Task: estimate the r2SCAN+rVV10 on rescaled rev-vdW-DF2 geometries result for Sb substituting for one Ir atom at a depth of 1.8 Å in Ir(100) (remark: the same calculation in rev-vdW-DF2 missed its lab check on pure metals; the real surface reconstructs, unlike this one; metastable, as the impurity lies over 1 eV lower away from the site).
Answer: energy change on replacing one iridium atom with antimony drawn from gaseous SbH$_3$ less 3/2 H$_2$, the removed atom going to solid iridium -0.26 eV and energy change on moving the impurity to this site from an equivalent site 3.8 Å below the surface -0.09 eV

Task: estimate the rev-vdW-DF2 result for a substitutional Hf atom in the top layer of Pd(111) (remark: this method missed its lab check on pure metals).
Answer: Hf-for-Pd substitution energy vs. solid hafnium and palladium -3.59 eV and energy change on moving the impurity to this site from an equivalent site 4.5 Å below the surface 0.62 eV

Task: estimate the r2SCAN result for Ir on W's site in amorphous Ru46W28N26 (mean over sites) (remark: not checked against measurements; a learned potential made the glass; only 2 sites gave a value).
Answer: E$_{sub}$ (vs. bulk Ir and bulk W) 1.15 eV

Q: What does BEEF-vdW on rescaled rev-vdW-DF2 geometries give for Si-terminated hexagonal MoSi$_2$(10$\bar{1}$1) with one Mo atom 1.7 Å below the surface replaced by Ga (Ga relaxes off the site) (remark: the same calculation in rev-vdW-DF2 missed its lab check on pure metals)?
A: The energy change on replacing one molybdenum atom with gallium drawn from gaseous GaH$_3$ less 3/2 H$_2$, the removed atom going to solid molybdenum is 0.36 eV and the energy change on moving the impurity to this site from an equivalent site 4.6 Å below the surface is -2.27 eV.

Task: estimate the rev-vdW-DF2 result for a substitutional W atom in the top layer of Nb(110) (remark: this method missed its lab check on pure metals).
Answer: W-for-Nb substitution energy vs. solid tungsten and niobium 0.43 eV and energy change on moving the impurity to this site from an equivalent site 4.6 Å below the surface 0.55 eV

Task: estimate the BEEF-vdW on rescaled rev-vdW-DF2 geometries result for substitutional O on one Al site 5.7 Å below the Al-terminated NiAl(100) surface (O relaxes off the site) (remark: the same calculation in rev-vdW-DF2 missed its lab check on pure metals; the clean slab may be magnetic).
Answer: reaction energy for substituting O for Al, consuming H$_2$O(g) and releasing H$_2$(g) and Al(s) 3.78 eV

Q: What does BEEF-vdW on rescaled rev-vdW-DF2 geometries give for N_Si in NiSi(010) (Ni/Si-terminated, site depth 5.0 Å) (axes b < a < c) (remark: the same calculation in rev-vdW-DF2 missed its lab check on pure metals)?
A: The energy change on replacing one silicon atom with nitrogen drawn from gaseous NH$_3$ less 3/2 H$_2$, the removed atom going to solid silicon is 3.70 eV.

Task: estimate the BEEF-vdW on rescaled rev-vdW-DF2 geometries result for a substitutional S atom in the top layer of Ta(110) (S relaxes off the site) (remark: the same calculation in rev-vdW-DF2 missed its lab check on pure metals).
Answer: reaction energy for substituting S for Ta, consuming H$_2$S(g) and releasing H$_2$(g) and Ta(s) -1.95 eV and energy change on moving the impurity to this site from an equivalent site 4.6 Å below the surface -2.35 eV

Task: estimate the RPBE on rescaled rev-vdW-DF2 geometries result for Cl substituting for one Pt atom at a depth of 4.0 Å in Si-terminated PtSi(011) (axes b < a < c, Cl relaxes off the site) (remark: the same calculation in rev-vdW-DF2 missed its lab check on pure metals; metastable, as a structure with a displaced host atom lies lower).
Answer: E$_{sub}$ (Cl from HCl(g) − ½H$_2$(g), Pt to Pt(s)) 4.92 eV

Task: estimate the RPBE on rescaled rev-vdW-DF2 geometries result for Sn in place of one Ti atom 1.8 Å below the Si-terminated C54-TiSi2(111) surface (axes a < b < c, Sn relaxes off the site) (remark: the same calculation in rev-vdW-DF2 missed its lab check on pure metals; the clean surface is partly reconstructed; metastable, as the impurity lies lower away from the site).
Answer: substitution energy referenced to solid α-Sn and solid Ti 3.31 eV and energy change on moving the impurity to this site from an equivalent site 4.7 Å below the surface -1.26 eV

Q: What does rev-vdW-DF2 give for Rh substituting for one Ni atom at a depth of 3.8 Å in Si-terminated NiSi$_2$(111) (remark: this method missed its lab check on pure metals)?
A: The incorporation energy of Rh in place of Ni with respect to crystalline Rh and ferromagnetic crystalline Ni is -0.57 eV.

Task: estimate the BEEF-vdW on rescaled rev-vdW-DF2 geometries result for substitutional Zn on one Al site 4.0 Å below the Al-terminated Al$_3$Ti(110) surface (remark: the same calculation in rev-vdW-DF2 missed its lab check on pure metals).
Answer: Zn-for-Al substitution energy vs. solid zinc and aluminum 0.59 eV

Task: estimate the rev-vdW-DF2 result for one molybdenum atom incorporated on the tungsten sublattice of tetragonal WSi$_2$ at 3.1 Å below the silicon-terminated (112) face (remark: this method missed its lab check on pure metals).
Answer: Mo-for-W substitution energy vs. solid molybdenum and tungsten -0.48 eV and energy change on moving the impurity to this site from an equivalent site 5.1 Å below the surface -0.01 eV

Q: What does RPBE on rescaled rev-vdW-DF2 geometries give for substitutional Ge on one Al site 5.3 Å below the Al-terminated Al$_3$Ta(110) surface (remark: the same calculation in rev-vdW-DF2 missed its lab check on pure metals)?
A: The Ge-for-Al substitution energy vs. solid germanium and aluminum is 0.59 eV.

Q: What does RPBE on rescaled rev-vdW-DF2 geometries give for Sb substituting for one Pt atom at a depth of 2.3 Å in Pt(111) (remark: the same calculation in rev-vdW-DF2 missed its lab check on pure metals)?
A: The energy change on replacing one platinum atom with antimony drawn from gaseous SbH$_3$ less 3/2 H$_2$, the removed atom going to solid platinum is -1.96 eV and the energy change on moving the impurity to this site from an equivalent site 4.6 Å below the surface is -0.33 eV.

Task: estimate the r2SCAN+rVV10 on rescaled rev-vdW-DF2 geometries result for a substitutional H atom in the top layer of W(110) (H sits at the side of the vacancy, whose formation is included) (remark: the same calculation in rev-vdW-DF2 missed its lab check on pure metals; metastable, as the impurity lies lower away from the site).
Answer: substitution energy (H taken from gaseous ½ H2, W returned to solid W) 1.17 eV and energy change on moving the impurity to this site from an equivalent site 4.4 Å below the surface -2.11 eV

Q: What does r2SCAN+rVV10 on rescaled rev-vdW-DF2 geometries give for O_Ti in Ti$_5$Si$_3$(0001) (Si/Ti-terminated, site depth 3.8 Å) (O relaxes off the site) (remark: the same calculation in rev-vdW-DF2 missed its lab check on pure metals; the slab may have a lower magnetic state)?
A: The reaction energy for substituting O for Ti, consuming H$_2$O(g) and releasing H$_2$(g) and Ti(s) is 2.72 eV.

Q: What does RPBE on rescaled rev-vdW-DF2 geometries give for Mo in place of one Cu atom 3.6 Å below the Cu(100) surface (remark: the same calculation in rev-vdW-DF2 missed its lab check on pure metals)?
A: The Mo-for-Cu substitution energy vs. solid molybdenum and copper is 1.79 eV and the energy change on moving the impurity to this site from an equivalent site 5.4 Å below the surface is 0.10 eV.

Task: estimate the rev-vdW-DF2 result for a single Zn-for-Al substitution in the surface plane of RhAl(110) with mixed Al/Rh termination (remark: this method missed its lab check on pure metals).
Answer: Zn-for-Al substitution energy vs. solid zinc and aluminum 0.94 eV and energy change on moving the impurity to this site from an equivalent site 4.3 Å below the surface -0.18 eV

Q: What does RPBE on rescaled rev-vdW-DF2 geometries give for Mo in place of one Si atom 1.4 Å below the Si-terminated MnP-type RhSi(011) surface (axes b < a < c) (remark: the same calculation in rev-vdW-DF2 missed its lab check on pure metals; a whole plane shifted sideways, so it may depend on the slab's size)?
A: The Mo-for-Si substitution energy vs. solid molybdenum and silicon is 3.08 eV.

Q: What does RPBE on rescaled rev-vdW-DF2 geometries give for S in place of one Nb atom 0.7 Å below the Si-terminated NbSi2(10-12) surface (S relaxes off the site) (remark: the same calculation in rev-vdW-DF2 missed its lab check on pure metals)?
A: The reaction energy for substituting S for Nb, consuming H$_2$S(g) and releasing H$_2$(g) and Nb(s) is 1.34 eV and the energy change on moving the impurity to this site from an equivalent site 4.1 Å below the surface is -3.09 eV.

Q: What does BEEF-vdW on rescaled rev-vdW-DF2 geometries give for Ru in place of one Si atom 6.1 Å below the Si-terminated CoSi2(111) surface (remark: the same calculation in rev-vdW-DF2 missed its lab check on pure metals; the thin clean slab is slightly more stable with its upper planes slid)?
A: The Ru-for-Si substitution energy vs. solid ruthenium and silicon is 0.37 eV.

Q: What does r2SCAN+rVV10 on rescaled rev-vdW-DF2 geometries give for W in place of one Al atom 4.7 Å below the Al-terminated θ-CuAl2(001) surface (remark: the same calculation in rev-vdW-DF2 missed its lab check on pure metals)?
A: The W-for-Al substitution energy vs. solid tungsten and aluminum is 1.19 eV.

Q: What does rev-vdW-DF2 give for Sb substituting for one Mo atom at a depth of 0.6 Å in Si-terminated Mo$_3$Si(110) (Sb relaxes off the site) (remark: this method missed its lab check on pure metals)?
A: The energy change on replacing one molybdenum atom with antimony drawn from gaseous SbH$_3$ less 3/2 H$_2$, the removed atom going to solid molybdenum is -0.93 eV and the energy change on moving the impurity to this site from an equivalent site 4.1 Å below the surface is -2.50 eV.